DFT results

aqueous-phase scission of the silicon–oxygen bond in Si(OSiH3)2(OCH3)-OSiH3 (a molecular model for SiO2) by the HF2⁻ ion (plus 3 explicit H2O, etchant conc. 1 M, proceeding associatively) was studied in ωB97M-V/C-PCM//B3LYP-D4 (remark: this method missed its lab check), where its free energy of the pre-reaction complex with respect to the isolated reactants at 25 °C equals 31.8 kJ/mol, its ΔG_TS1 relative to the sum of the isolated reactants (Si–F bond making, T = 25 °C) equals 56.5 kJ/mol, its relative Gibbs energy of the intermediate adduct (25 °C, separated reactants taken as zero) equals 33.3 kJ/mol, its Gibbs free energy of TS2 (Si–O bond cleavage with H transfer) relative to the separated reactants at 25 °C equals 63.3 kJ/mol and its free energy of the product complex with respect to the isolated reactants at 25 °C equals 16.7 kJ/mol.
Within DFT (r2SCAN), self-trapped holes (a peroxide at charge +2) in amorphous In-Ga-Zn oxide (In:Ga:Zn = 3:1:1) (mean over sites at the top of the valence band, Fermi level at the conduction band minimum, against the perfect film) (remark: a learned potential made the glass; not checked against measurements, and a related check on crystals missed) is found to have a defect formation energy, q = +2 of 2.40 eV.
Within HSE06-D3(BJ)//r²SCAN+rVV10, the reaction O-H* + Ta(NMe2)5 → O-Ta(NMe2)4* + HNMe2 (first ligand exchange) on amorphous HfO2 with 6.7×10¹⁴ OH/cm² (cell cross-section 1.19 nm² parallel to the surface) (remark: r2SCAN+rVV10 missed its lab check on barriers; a barrierless path may exist; a more strongly bound state lies off this path; one patch of a glass that a learned potential made) is found to have a transition-state energy relative to the adsorbed state of 0.11 eV.
the gas-phase reaction Si(CH3)3(OCH3) + SiF(OSiH3)3 → SiF(CH3)3 + Si(OCH3)(OSiH3)3 (second reactant: a molecular model of a fluoride; surface modeled: silica) was studied in CCSD(T)//ωB97X-D3(BJ) (remark: not checked against measurements), where its ΔH_rxn at 298 K equals -11.4 kJ/mol.
the gas-phase reaction Se(NiPr2)2 → SeH(NiPr2) + iPrN=CMe2 was studied in r²SCAN-D4//PBE0-D3(BJ) (remark: not checked against measurements), where its ΔH‡_298K for a single step equals 124.3 kJ/mol.
Within optB88-vdW on rev-vdW-DF2 geometries, an ordered monolayer of the carboxylic acid C12H22O2 (R-COOH → RCOO* + H*, R = undec-10-enyl, H* on a surface anion) on bare Cu2O(111) (4.84 molecules per nm², 3 per cell) (remark: not checked against measurements; a non-stoichiometric surface may be more stable; not every molecule is bonded to the surface; protons moved, so the layer isn't quite the equation's product; includes a rearrangement of the surface) is found to have an energy change per molecule on reaction of the gas with the uncoated surface (negative if energy is released) of -2.57 eV.
Within r²SCAN-D4/SMD//B3LYP-D4 with no outer waters, the reaction of [Si(OH)4] with C2H4O3 in water to give [Si(C2H2O3)(OH)2(H2O)] and H2O (ligand, in any protonation state: glycolate) (remark: not checked against measurements, and ωB97M-V/SMD's mean absolute error on binding constants is 8.1 log units) is found to have a common logarithm of the reaction equilibrium constant at 25 °C of -4.7.
atomic N adsorbed on bare rutile TiO2(110) (coverage 0.87 per nm², reacted: NO (with O from the surface, on Ti)) was studied in HSE06-D3//r²SCAN+rVV10 (remark: not checked against measurements; depends on the slab's thickness; other products may be lower), where its reactive adsorption energy E_ads vs. gas-phase adsorbate (more negative = stronger binding) equals -1.08 eV.